{"formula": "orthorhombic InAl₄N₅ (indium aluminum nitride)", "sg": "Imm2", "case": "biaxially strained by -1% in the (001) plane", "xc": "DFT-r2SCAN", "unit cell dimension a [Å]": 3.130, "unit-cell edge length b [Å]": 15.79, "unit-cell edge length c [Å]": 4.529, "crystal density [g/cc]": 4.345, "mean distance to the closest neighbouring atom [Å]": 1.903, "distance from aluminum to the closest atom in its first coordination shell [Å]": 1.871}
{"formula": "tetragonal K₂HgSiS₄", "sg": "I-42m", "xc": "HISS+SOC", "calculated band gap [eV]": 2.57}
{"formula": "La3CaMg2", "sg": "P4/mmm", "xc": "DFT-PBEsol", "elastic stiffness constant C33 [GPa]": 34.30, "elastic stiffness constant C44 [GPa]": 30.20, "isotropically averaged Drude plasma energy [eV]": 2.341, "free-carrier plasma energy in the ab plane [eV]": 2.741, "(ρλ)_avg over directions [10⁻¹⁶ Ω m²]": 31.50, "ρ0λ within the basal plane [10⁻¹⁶ Ω m²]": 23.85}
{"formula": "monoclinic Mg₄ClF₇", "sg": "Pm", "xc": "mBEEF", "cell volume per atom [Å3/atom]": 13.6}
{"formula": "triclinic BeAlGaTe₃Se", "sg": "P1", "xc": "PET-OMAD-S (machine-learned potential)", "isotropic aggregate VS [km/s]": 2.220, "θD from elastic constants [K]": 245.8}
{"formula": "orthorhombic Ga₅AlN₆ (gallium aluminum nitride)", "sg": "Pmm2", "xc": "DFT-HSE06", "calculated direct gap Eg,dir [eV]": 3.319}
{"formula": "tetragonal MgBeGeSiAs₄", "sg": "I-4", "xc": "DFT-PBEsol", "min. optical phonon freq. at Γ (imag. as negative) [cm-1]": 81.04}
{"formula": "tetragonal CaCuPtSi₂ (calcium copper platinum silicide)", "sg": "I-4m2", "case": "biaxially strained by +2.4% in the (001) plane", "xc": "DFT-r2SCAN", "mean density of states in a window of roughly ±0.2 eV centred on EF [states/eV per atom]": 0.405, "energy difference ΔE with respect to the unstrained lattice [meV/atom]": 9.345, "average of the two in-plane principal stresses (tension taken as positive) [GPa]": 3.722}
{"formula": "chalcopyrite MgSiP2", "sg": "I-42d", "case": "+1% uniaxial strain along [100]", "xc": "DFT-PBEsol", "energy difference ΔE with respect to the unstrained lattice [meV/atom]": 0.444, "σ_uniaxial (tensile > 0) [GPa]": 0.704}
{"formula": "Cu3TaS3Te", "sg": "R3m", "xc": "DFT-r2SCAN", "static relative permittivity": 6.8}
{"formula": "tetragonal Al₂GeO", "sg": "I-42d", "xc": "DFT-HSE06", "calculated band gap [eV]": 0.00}
{"formula": "tetragonal InBi intermetallic", "sg": "P4/nmm", "xc": "sX-LDA", "mean density of states in a window of roughly ±0.4 eV centred on EF [states/eV per atom]": 0.247}
{"formula": "LuGaAl2O6", "sg": "R3m", "xc": "MACE-MPA-0+D3(BJ) (machine-learned potential)", "ΔEf [eV atom⁻¹]": -2.98}
{"formula": "rhombohedral Ti₃VC₂ (titanium vanadium carbide)", "sg": "R-3m", "xc": "DFT-PBEsol", "min. optical phonon freq. at Γ (imag. as negative) [cm-1]": 167.8, "basal-plane resistivity due to electron-phonon scattering at 300 K [μΩ-cm]": 39.30, "phonon-limited electrical resistivity ρc at 300 K [μΩ-cm]": 44.23, "e-ph coupling constant": 0.416, "electron mean free path λ (300 K) [nm]": 3.639}
{"formula": "trigonal Ga₄NP₂Sb", "sg": "P3m1", "case": "-1% [1-100] uniaxial strain", "xc": "DFT-HSE06", "calculated band gap [eV]": 0.00}
{"formula": "PtN2", "sg": "Pa-3", "xc": "DFT-PBEsol", "cell volume per atom [Å3/atom]": 9.2}
{"formula": "MgScTiCSn", "sg": "Pmmm", "xc": "DFT-r2SCAN", "cell volume per atom [Å3/atom]": 16.8}
{"formula": "WMo3N4", "sg": "P-3m1", "xc": "DFT-PBEsol", "cell volume per atom [Å3/atom]": 9.8}
{"formula": "tetragonal LuCoPO", "sg": "P4/nmm", "case": "(001) biaxial strain, ε∥ = +1.5%, ε⊥ = 0", "xc": "r2SCAN+rVV10", "magnetic moment [μ_B/atom]": 0.13}
{"formula": "tetragonal NbSn₂ intermetallic", "sg": "I4/mcm", "xc": "DFT-HSE06", "remark": "without LO-TO splitting", "highest phonon wavenumber at q = 0 (without LO–TO splitting) [cm-1]": 241}
{"formula": "orthorhombic Ta₃WCo₂ intermetallic", "sg": "Fmm2", "case": "biaxially strained by -1.5% in the (001) plane", "xc": "DFT-r2SCAN", "remark": "without LO-TO splitting", "highest phonon wavenumber at q = 0 (without LO–TO splitting) [cm-1]": 370}
{"formula": "ScPt2Si2", "sg": "C2/m", "xc": "HSE12", "mean density of states in a window of roughly ±0.2 eV centred on EF [states/eV per atom]": 0.224}
{"formula": "triclinic Ca₃Hf₃Sb₂P₄", "sg": "P-1", "xc": "DFT-PBEsol", "ΔEf [eV atom⁻¹]": -1.07}
{"formula": "tetragonal NiAgIn₄ intermetallic", "sg": "P4/mmm", "case": "at 3 GPa", "xc": "HISS", "calculated band gap [eV]": 0.00}